Simulation summary

crystal; symmetry; system; method; remark; E_f [eV]
Rh3Cu; C2/m; neutral O interstitial, 32-atom cell, Cu-rich; DFT (LDA); doubtful: it includes the strain energy of another functional's geometry; -0.3
V₅B₂Ge; I4/mcm; neutral O interstitial, 32-atom cell, chemical potentials of the pure elements; hybrid DFT (HSE06); doubtful: it includes the strain energy of another functional's geometry; -2.5
Mn₄GeS₈; R3̄m; neutral Ge self-interstitial, 26-atom cell, chemical potentials of the pure elements; DFT-PBEsol; -; 0.8
Ga₂PdY; Cmcm; neutral Pd antisite on the Y site, 32-atom cell, chemical potentials of the pure elements; r2SCAN+D3(BJ)+SOC; -; 2.5
SnPt3S8; -; neutral S vacancy (site 2 of 4) in a sheet, 36-atom cell, from the pure elements; PET-MAD-S 1.6 (machine-learned potential); -; 2.4
Al₇Cu₅Zr; C2; neutral Al vacancy (next to 5 Al, 5 Cu and 2 Zr), 26-atom cell, chemical potentials of the pure elements; hybrid DFT (HSE06); doubtful: it includes the strain energy of another functional's geometry; 1.4
Sr₆N₂BiSb; Fm3̄m; neutral Sr vacancy, 30-atom cell, chemical potentials of the pure elements; DFT (r2SCAN); -; 3.6
HfS₂; Fd3̄m; neutral S vacancy, 24-atom simulation cell, S-rich chemical potentials; DFT (r2SCAN); -; 4.1